O vacancy filled by one H in amorphous Al-Sn-Zn oxide, Al:Sn:Zn atomic ratio 1:2:4; hybrid DFT (HSE06) (remark: a learned potential made the glass; not checked against measurements; leaves out levels buried in the valence band; some of its traps are shallow in r2SCAN, and may ionise in a larger cell); std. dev. over sites of the occupied defect KS level, charge -1 0.23 eV